Simulation summary

Calculations on the reaction Si2H6(g) + H* → Si2H5* + H2(g) (exchange with a surface group; the molecule's Si atom gives one of its own H atoms to the leaving group, and takes the surface's) at a surface Ge atom next to Si on Si(001) surface with a 2×1 surface unit cell and H termination (surface cell area 2.36 nm²) with transition-state theory on r²SCAN+rVV10 (remark: not checked against measurements) yield a log10 of the reaction rate per free site in s⁻¹ from the gas at 1 Torr and 400 °C of -10.3, a log10 of the reaction rate per free site in s⁻¹ from the gas at 1 Torr and 600 °C of -7.0, a log10 of the reaction rate per free site in s⁻¹ from the gas at 1 Torr and 800 °C of -4.9, a log10 of the reaction rate per free site in s⁻¹ from the gas at 1 Torr and 1000 °C of -3.5, a lg(k/s⁻¹), adsorbed state → TS, at 400 °C of -1.9 and a lg(k/s⁻¹), adsorbed state → TS, at 600 °C of 1.8.
Calculations on the ligand transfer F* + BBr3 → Br* + BFBr2, which hands Br to a top Si atom (originally bonded to 3 O and 1 F) on (101) surface of α-cristobalite SiO2 with 4.9 F/nm² (surface unit cell of 1.63 nm²) with transition-state theory on HSE06-D3(BJ)//r²SCAN+rVV10 (remark: r2SCAN+rVV10 missed its lab check on barriers) yield a log10 of the reaction rate per free site (s⁻¹) from the gas at 1 Torr and 150 °C of -11.9, a log10 of the reaction rate per free site (s⁻¹) from the gas at 1 Torr and 250 °C of -9.6, a log10 of the reaction rate per free site (s⁻¹) from the gas at 1 Torr and 350 °C of -8.0, a log10 of the rate coefficient in s⁻¹ for crossing the activation barrier from the adsorbed state, 150 °C of -4.8, a log10 of the rate coefficient in s⁻¹ for crossing the activation barrier from the adsorbed state, 250 °C of -1.7 and a log10 of the rate coefficient in s⁻¹ for crossing the activation barrier from the adsorbed state, 350 °C of 0.5.
With transition-state theory on RPBE//r²SCAN+rVV10, we obtain for the reaction PH3(g) → PH2* + H* (dissociative adsorption; PH2 goes to the Si rest atom and H to the Si adatom) at an adatom and the nearest rest atom (bare Si and bare Si) on clean Si(111) 2×2 surface with Si adatoms (surface cell area 1.54 nm²) (remark: r2SCAN+rVV10 missed its lab check on barriers; the path was followed in a higher electronic state) a log10 of the reaction rate per free site in s⁻¹ from the gas at 1 Torr and 400 °C of 0.2, a log10 of the reaction rate per free site in s⁻¹ from the gas at 1 Torr and 600 °C of 0.6, a log10 of the reaction rate per free site in s⁻¹ from the gas at 1 Torr and 800 °C of 0.9 and a log10 of the reaction rate per free site in s⁻¹ from the gas at 1 Torr and 1000 °C of 1.1.
With transition-state theory on RPBE//r²SCAN+rVV10, we obtain for the etch step *TiF + HF(g) → *TiF-F + H (on 1 OH) (HF splitting its H-F bond; once the site has reacted with 1 HF) on clean anatase TiO2(001) (surface unit cell of 1.28 nm²) (remark: not checked against measurements; a barrierless path may exist; a lower path may exist) a log10 of the reaction rate per free site (s⁻¹) from the gas at 1 Torr and 25 °C of -8.9, a log10 of the reaction rate per free site (s⁻¹) from the gas at 1 Torr and 250 °C of -3.7, a log10 of the reaction rate per free site (s⁻¹) from the gas at 1 Torr and 600 °C of -0.9 and a log10 of the rate coefficient in s⁻¹ for crossing the activation barrier from the adsorbed state, 25 °C of -1.5.
Calculations on the reaction H(g) + H* → H2(g) (abstraction by a radical) at a surface C atom on H-covered diamond(001)-2×1 (surface cell area 1.01 nm²) with transition-state theory on RPBE//r²SCAN+rVV10 (remark: r2SCAN+rVV10 missed its lab check on barriers) yield a log10 of the reaction rate per free site in s⁻¹ from the gas at 1 Torr and 700 °C of 4.8, a log10 of the reaction rate per free site in s⁻¹ from the gas at 1 Torr and 900 °C of 4.9 and a log10 of the reaction rate per free site in s⁻¹ from the gas at 1 Torr and 1100 °C of 5.0.
With transition-state theory on RPBE//r²SCAN+rVV10, we obtain for the reaction Si2H6(g) → SiH3* + SiH3* (dissociative adsorption) at the two atoms of one dimer (bare Si and bare Si) on Si(001)-(2×1):H with one C atom in the nearest like top-layer position not directly bonded to the reaction site, which is itself not part of the H coverage (surface cell area 2.36 nm²) (remark: r2SCAN+rVV10 missed its lab check on barriers) a log10 of the reaction rate per free site in s⁻¹ from the gas at 1 Torr and 400 °C of -5.2, a log10 of the reaction rate per free site in s⁻¹ from the gas at 1 Torr and 600 °C of -3.6, a log10 of the reaction rate per free site in s⁻¹ from the gas at 1 Torr and 800 °C of -2.5 and a log10 of the reaction rate per free site in s⁻¹ from the gas at 1 Torr and 1000 °C of -1.8.
Calculations on the reaction Ge-H* + SiCl4 → Ge-SiCl3* + HCl (ligand exchange on a hydrogen-ended surface) on Ge(100)-(2×1) with H-Ge-Ge-H surface dimers (surface cell area 1.28 nm²) with transition-state theory on r²SCAN+rVV10 (remark: not checked against measurements) yield a log10 of the reaction rate per free site in s⁻¹ from the gas at 1 Torr and 100 °C of -17.8, a log10 of the reaction rate per free site in s⁻¹ from the gas at 1 Torr and 200 °C of -13.5, a log10 of the reaction rate per free site in s⁻¹ from the gas at 1 Torr and 300 °C of -10.7, a log10 of the reaction rate per free site in s⁻¹ from the gas at 1 Torr and 400 °C of -8.7, a lg(k/s⁻¹), adsorbed state → TS, at 100 °C of -10.6 and a lg(k/s⁻¹), adsorbed state → TS, at 200 °C of -5.6.
With transition-state theory on r²SCAN+rVV10, we obtain for the reaction GaCH3(g) + H* → GaH(CH3)* (insertion in a surface bond) at a surface P atom on GaP(001)-2×2:H (one H atom per surface dimer, 1.18 nm² supercell) (remark: not checked against measurements) a log10 of the reaction rate per free site in s⁻¹ from the gas at 1 Torr and 550 °C of 4.5, a log10 of the reaction rate per free site in s⁻¹ from the gas at 1 Torr and 700 °C of 4.3, a lg(k/s⁻¹), adsorbed state → TS, at 400 °C of 9.3, a lg(k/s⁻¹), adsorbed state → TS, at 550 °C of 10.0 and a lg(k/s⁻¹), adsorbed state → TS, at 700 °C of 10.4.